Simulation summary

Within RPBE, the (0 4 1) surface plane of Rh5Ge3 [Pbam] is found to have a DFT-RPBE adsorption energy E_ads of C of 1.98 eV.